First-principles data

When F trapped at a vacancy of C in NbC in Fm-3m is calculated with r²SCAN+rVV10 on rescaled r²SCAN geometries (remark: not checked against measurements), the common logarithm of the vacancy content per matrix atom that puts half of the F in F–vacancy complexes at 100 °C is -55.9, the common logarithm of the vacancy content per matrix atom that puts half of the F in F–vacancy complexes at 400 °C is -30.6 and the common logarithm of the vacancy content per matrix atom that puts half of the F in F–vacancy complexes at 800 °C is -18.8. When F trapped at a vacancy of Ru in RuTi in Pm-3m is calculated with r²SCAN+rVV10 on rescaled r²SCAN geometries (remark: not checked against measurements), the common logarithm of the vacancy content per matrix atom that puts half of the F in F–vacancy complexes at 100 °C is -49.6, the common logarithm of the vacancy content per matrix atom that puts half of the F in F–vacancy complexes at 400 °C is -27.6 and the common logarithm of the vacancy content per matrix atom that puts half of the F in F–vacancy complexes at 800 °C is -17.3. We ran RPBE on rescaled r²SCAN geometries on the bound F–vacancy pair, with the vacancy on the Ni site, in Al3Ni2 in P-3m1 (remark: not checked against measurements) and found that its common logarithm of the vacancy content per matrix atom that puts half of the F in F–vacancy complexes at 100 °C is -12.9, its common logarithm of the vacancy content per matrix atom that puts half of the F in F–vacancy complexes at 400 °C is -7.4 and its common logarithm of the vacancy content per matrix atom that puts half of the F in F–vacancy complexes at 800 °C is -4.8. We ran RPBE on rescaled r²SCAN geometries on F trapped at a vacancy of C in MoC in P-6m2 (remark: not checked against measurements) and found that its common logarithm of the vacancy content per matrix atom that puts half of the F in F–vacancy complexes at 100 °C is -60.1, its common logarithm of the vacancy content per matrix atom that puts half of the F in F–vacancy complexes at 400 °C is -33.2 and its common logarithm of the vacancy content per matrix atom that puts half of the F in F–vacancy complexes at 800 °C is -20.8. We ran r²SCAN+rVV10 on rescaled r²SCAN geometries on F trapped at a vacancy of V in V2N in P-31m (remark: not checked against measurements) and found that its common logarithm of the vacancy content per matrix atom that puts half of the F in F–vacancy complexes at 100 °C is -27.0, its common logarithm of the vacancy content per matrix atom that puts half of the F in F–vacancy complexes at 400 °C is -15.3 and its common logarithm of the vacancy content per matrix atom that puts half of the F in F–vacancy complexes at 800 °C is -9.9. We ran RPBE on rescaled r²SCAN geometries on the bound F–vacancy pair, with the vacancy on the B site, in ZrB2 (zirconium diboride) in P6/mmm (remark: not checked against measurements) and found that its common logarithm of the vacancy content per matrix atom that puts half of the F in F–vacancy complexes at 100 °C is -45.0, its common logarithm of the vacancy content per matrix atom that puts half of the F in F–vacancy complexes at 400 °C is -25.2 and its common logarithm of the vacancy content per matrix atom that puts half of the F in F–vacancy complexes at 800 °C is -16.0. When F trapped at a vacancy of Co in CoSi2 in Fm-3m is calculated with r²SCAN+rVV10 on rescaled r²SCAN geometries (remark: not checked against measurements), the common logarithm of the vacancy content per matrix atom that puts half of the F in F–vacancy complexes at 100 °C is -16.8, the common logarithm of the vacancy content per matrix atom that puts half of the F in F–vacancy complexes at 400 °C is -9.3 and the common logarithm of the vacancy content per matrix atom that puts half of the F in F–vacancy complexes at 800 °C is -5.8. We ran RPBE on rescaled r²SCAN geometries on F trapped at a vacancy of C in Ti2CN in I41/amd (remark: not checked against measurements; the lowest interstitial has a host atom off its site, which may take a high barrier to reach; in the undisturbed crystal it would dissolve less, bind to vacancies much more strongly and perhaps move faster; the lone vacancy reconstructs, with one N atom moved from its own site to a site of C) and found that its common logarithm of the vacancy content per matrix atom that puts half of the F in F–vacancy complexes at 100 °C is -58.8, its common logarithm of the vacancy content per matrix atom that puts half of the F in F–vacancy complexes at 400 °C is -32.5 and its common logarithm of the vacancy content per matrix atom that puts half of the F in F–vacancy complexes at 800 °C is -20.4.